Task: estimate the HSE06 hybrid DFT result for N on O's site next to N on O's site in hexagonal La2O3 [P-3m1] (charge +1, spin 1/2, on the O site with 6 La at a mean 2.73 Å and the O site with 4 La at a mean 2.39 Å, about Cs symmetry) (remark: this charge is never the stable one).
Answer: net spin magnetization summed over all La sites 0.09 electrons, net spin magnetization summed over all N sites 0.86 electrons and net spin magnetization summed over all O sites 0.06 electrons